Calculated properties

Compound	Space group	System	Functional	Remark	Result
SiH(CH3)2 on Mo(110)	-	-	r2SCAN+rVV10//rev-vdW-DF2	the same calculation in rev-vdW-DF2 missed its lab check	formation energy relative to CH4(g), SiH4(g) and H2(g) -1.42 eV
alpha-alumina	-	substitutional bromine on the oxygen site, charge state +1, free-carrier scattering neglected, defect concentration 1 × 10²⁰ cm⁻³	PBEsol (partly with r2SCAN force constants) + T-matrix and Boltzmann transport	the same calculation in r2SCAN missed its lab check on dopants that give free carriers; the defect's scattering is probably a little low	avg. phonon-defect scattering rate (ΔIFC only, f = 2 THz) 0.53 ns⁻¹; avg. phonon-defect scattering rate (ΔIFC only, f = 3 THz) 3.1 ns⁻¹; avg. phonon-defect scattering rate (ΔIFC only, f = 4 THz) 12 ns⁻¹; avg. phonon-defect scattering rate (ΔIFC only, f = 6 THz) 170 ns⁻¹; avg. phonon-defect scattering rate (ΔIFC only, f = 8 THz) 160 ns⁻¹; avg. phonon-defect scattering rate (ΔIFC only, f = 12 THz) 170 ns⁻¹
TiO2 in the rutile structure	-	(110) film strained 50% of the way to the lattice of RhO2, space group Cmm2	DFT (LDA)	not checked against measurements; its symmetry isn't settled	deformation energy vs. the unstressed lattice 22.8 meV per formula unit; mean in-plane stress (positive for tension) 2.8 GPa; strain applied to the film plane via the basal-plane lattice parameter (tension positive) -1.35 %; c-parameter misfit strain imposed on the film plane (+ tensile, − compressive) 2.43 %
diamond cubic silicon	-	nitrogen-gold pair (N_Si–Au_Si), charge +1, spin 1/2, about C1 symmetry, nucleus: Si with 4 Si at 2.35 to 2.36 Å, 7.84 Å from the atom with the most spin	DD-PBE0 on HSE06 geometries	-	Voronoi atomic spin population ρ 0.030 electrons
molybdenum disilicide (MoSi2)	I4/mmm, tetragonal	substitutional copper on the silicon site, Δμi ≤ 0 and vacancy E_f ≥ 0 as the only bounds on the rich limits, no limits from other compounds	PBEsol on r2SCAN geometries	not checked against measurements; may not be converged with the cell's size	solution energy of Cu under Mo-rich conditions, relative to bulk Cu 0.62 eV; solution energy of Cu under Si-rich conditions, relative to bulk Cu 1.52 eV
ZnInGaO4	R3m	Ba on Ga's site, with the pure elements as reservoirs	rev-vdW-DF2 with HSE06 band edges	not converged with the cell's size; not checked against measurements	defect formation energy with EF halfway between the VBM and CBM 2.65 eV; equilibrium charge state for a mid-gap Fermi level -1 e
β-Si3N4(0001) surface terminated with 6.0 NH2 and 6.0 NH per nm²	-	band of the antisymmetric N-H stretch of weakly hydrogen-bonded NH2 bonded to Si (3 modes per cell) at the reacting site before the step N-H* + HfCp(NMe2)3 → N-Hf(C5H5)(NMe2)2* + HNMe2, simulation cell of 1.5 nm²	r2SCAN+rVV10	not checked against measurements	out-of-plane IR intensity per cell 11 km/mol
ZrO2 in the tetragonal P42/nmc phase	-	pinned to the (001) surface mesh of the polar phase at +1% biaxial strain, own lowest-energy film orientation	HSE06 on r2SCAN+rVV10 geometries	the same calculation in r2SCAN+rVV10 missed its lab check	relative energy with respect to the ferroelectric Pca2_1 film 40.4 meV per formula unit
perovskite SrTiO3 with 1 Hf for Ti in 4 formula units	-	(110) film clamped to the lattice of SrRuO3, space group P1, pseudocubic axes a ≤ b	DFT-PBEsol	not checked against measurements; for one orientation of the dopants; the cell is polar, so this may be a frozen ferroelectric's response; omits the quantum motion that keeps real SrTiO3 non-polar; includes local shifts around the defects	P_ion (formal charges) 12.2 μC/cm²
monoclinic hafnium oxide	-	hydrogen-tin pair (H_i–Sn_Hf), charge -1, atom: Sn with 7 O at 2.01 to 2.40 Å, part of the defect	DFT-r2SCAN	-	QTAIM atomic charge of Sn in the ground state 2.55 e
polar orthorhombic Hf0.5Zr0.5O2 (space group 29) with cation-site Sr at 3.12% and compensating O vacancies on 1.56% of the O sublattice	-	(001) growth plane, 0% biaxial strain, disorder represented by a single quasi-random Zr16Hf15SrO63 supercell	r2SCAN+rVV10	not checked against measurements	average low-frequency dielectric constant at constant strain 23.1; static dielectric constant normal to the film at fixed strain 24.8; mean high-frequency relative permittivity 4.84; static dielectric constant along the long a axis at fixed strain 20.3; κ along b (static, fixed strain) 24.3; polar-axis (c) static dielectric constant, strain-clamped 24.8
clean Au(100) surface after uptake of 17.8 Br atoms/nm²	-	removal of one surface atom as AuBr3(g), cell area 1.34 nm²	rev-vdW-DF2//r2SCAN+rVV10	not checked against measurements; a rebuilt layer, which a real surface needn't reach; an upper bound	E_removal (easiest site found, any ligands from the surface) 1.55 eV
Rh/Rh(111), single adatom at a B-type step with alternating Rh and Cu edge atoms	-	-	r2SCAN+rVV10	this method missed its lab check on metal adatoms; the adatom is metastable, as it's lower once it enters or rearranges the surface; the slab's magnetism may be an artefact; the added element's arrangement is assumed	E_ads at the step foot (vs. free atom, negative = bound) -5.060 eV
Ge(111) surface with each topmost Ge atom bonded to one H atom	-	etch step (*Ge)GeHCl2 + HF(g) → *GeH + GeHCl2F(g) (HF breaking the last Ge-Ge back bond), in-plane cell area of 1.25 nm²	r2SCAN+rVV10	its k-points omit Γ, so the gap may be too wide	E_LUMO of the reacted slab (E_vac = 0, any gas product removed) -3.20 eV
gaseous As(OMe)2	-	name: dimethoxoarsenic	ωB97M-V//ωB97X-D3(BJ)	-	As 4p weight in the hole orbital created by vertical ionization 80 %; O 2p weight in the hole orbital created by vertical ionization 14 %; RMS radius of the vertically ionized orbital 1.6 Å
amorphous In-Ga oxide (In:Ga = 1:1)	-	In atom (bonded to 6 O at 2.10 to 2.36 Å) (the higher in coupling of 2 such), defect-free, quenched sample 3	r2SCAN with semicore states	such values missed their lab check, which had only other elements; a learned potential made the glass	C_Q (e²qQ/h) of ¹¹⁵In 170 MHz
gas-phase oxidative addition Ir(MeCp) + NH3 → IrH(MeCp)(NH2)	-	-	PW6B95-D3(BJ)//ωB97X-D3(BJ)	the same calculation in ωB97M-V missed its lab check on transition metals' reaction enthalpies; strong spin-orbit coupling is left out	reaction enthalpy ΔHr (298 K) -293.2 kJ mol⁻¹
Sn_4 on single-layer WSe2	-	lowest-lying isomer found, unreacted with the support	DFT-PBEsol	the same calculation in r2SCAN+rVV10 missed its lab check; the flat form isn't level	energy gain per atom on clustering of isolated adatoms (positive if clustering is favourable) 1.65 eV; energy cost of splitting off one atom as an isolated adatom 2.55 eV; fragmentation energy into adsorbed clusters of 2 and 2 atoms 2.65 eV
amorphous In-Ga-Zn oxide (In:Ga:Zn = 2:1:3)	-	Zn atom (bonded to 4 O; 3.74 Å from the defect) at an O vacancy (charge +2; the missing O was bonded to 1 In and 2 Zn; nearest metals Zn at 2.2 Å, Zn at 2.3 Å, In at 2.4 Å, Zn at 3.1 Å and In at 3.1 Å)	LAK on r2SCAN geometries	such values missed their lab check; a learned potential made the glass	⁶⁷Zn quadrupole coupling C_Q (eQV_zz/h) 40.0 MHz
second transition state in the aqueous cleavage of the Ge-Ge bond of GeHF2-GeH3 (a cluster model of germanium) by HF2⁻	-	3 further explicit waters, etchant at 1 mol/L, associative path; at this point: Ge-F forms and 2 H transfers	B3LYP-D4/C-PCM	-	Ge–Ge(leaving group) distance 2.441 Å; magnitude of the imaginary vibrational frequency 484 cm^-1; internuclear distance of the nascent Ge–F bond 2.078 Å; angle between the forming bond and the leaving-group bond 88 deg
cubic zinc-blende AlN with 25% of the cations substituted by Mg and 8.33% by Mo	-	relaxed lattice parameters and positions (zero stress), one Al32Mg12Mo4N48 SQS, no configurational averaging	r2SCAN+rVV10	not checked against measurements	lattice constant a 4.478 Å
gaseous BBr3(thf)	-	name: tribromo(tetrahydrofuran)boron	PBE0-D3(BJ)//ωB97X-D3(BJ)	not checked against measurements	IE_v 8.96 eV; ionization energy (adiabatic) 8.68 eV; AEA (anion consists of loosely bound fragments) 0.51 eV; anion vertical detachment energy (anion consists of loosely bound fragments) 2.14 eV
reaction IrO(hfac)* → Ir(hfac)* + O* on Ir(111)	-	hfac: hexafluoroacetylacetonate	rev-vdW-DF2	this method missed its lab check	transition-state energy relative to the adsorbed reactant 0.68 eV
2H-tungsten disulfide	P6_3/mmc, hexagonal	hydrogen interstitial, 2H structure with measured lattice constants, Cs-symmetric defect in charge state -1	DFT-HSE06	-	H–S bond length at the defect 1.455 Å
tantalum hemicarbide (Ta2C)	P-3m1, trigonal	ruthenium diffusion by exchange with a vacancy, occupying the Ta lattice site, associated with a missing Ta atom	DFT-r2SCAN	this method missed its lab check; a structure wasn't relaxed in its final electronic state	diffusion activation energy at constant vacancy concentration 2.70 eV
the gas-phase reaction HfCpF3 → HfCpF2 + F	-	-	PBE0-D3(BJ)	not checked against measurements	bond dissociation enthalpy at 298 K 632.7 kJ mol⁻¹; ΔS of reaction at T = 298 K and p = 1 bar 167 J/(mol K)
gas-phase dissociative electron attachment e⁻ + CuCp(C2Me2) → CuCp⁻ + MeC≡CMe	-	C2Me2: 2-butyne	r2SCAN-D4//ωB97X-D3(BJ)	not checked against measurements; a structure keeps a stray imaginary mode	thermochemical onset at 0 K 1.07 eV
diamond-structure Si (Fd-3m) in which As replaces 0.463% of the atoms (N_As = 2.3×10²⁰ cm⁻³)	-	periodic dopants in charge state q = 0, undoped lattice parameters from r2SCAN, w/o SOC	TASK on r2SCAN geometries	not checked against measurements	Fermi level relative to the conduction band minimum of the undoped host at the same electron concentration with a jellium background 0.123 eV
amorphous In-Ga-Zn oxide (In:Ga:Zn = 1:1:2)	-	O atom (bonded to 2 In, 1 Ga and 1 Zn; 3.03 Å from the defect) at an O vacancy holding two H (charge 0; as two H on metals; the missing O was bonded to 1 In, 1 Ga and 2 Zn; nearest metals In at 1.9 Å, Zn at 2.4 Å, Zn at 2.4 Å, Ga at 2.7 Å and Zn at 3.4 Å)	HSE06 on r2SCAN geometries	such values missed their lab check; a learned potential made the glass; includes a lasting rearrangement of the glass	¹⁷O quadrupolar coupling constant C_Q -3.98 MHz
gaseous TeHCl⁻	-	doublet, anion of: chlorohydridotellurium	ωB97X-D3(BJ)	-	harm. freq. (mode 1/3, ascending) 172 cm^-1; harm. freq. (mode 2/3, ascending) 358 cm^-1; harm. freq. (mode 3/3, ascending) 2191 cm^-1
ZrO2, tetragonal, S.G. P42/nmc, 12.5% of cation sites occupied by Ti	-	epitaxially strained to the (001) plane of the polar phase at +2% biaxial strain, in its own lowest-energy orientation, single Zr28Ti4O64 SQS	DFT (LDA)	not checked against measurements; the tetragonal cell is distorted, and is tetragonal only on average	smallest pseudocubic lattice constant 4.975 Å; intermediate pseudocubic lattice parameter 5.071 Å; largest of the three pseudocubic cell lengths 5.289 Å
gaseous P(NMe2)	-	name: (dimethylamido)phosphorus	PBE0-D3(BJ)//ωB97X-D3(BJ)	not checked against measurements	IE_v 6.92 eV; ionization energy (adiabatic) 6.87 eV; E(neutral) − E(anion) with both at the neutral equilibrium geometry 0.47 eV; adiabatic electron affinity (EA_a) 0.65 eV; negative-ion vertical detachment energy 0.71 eV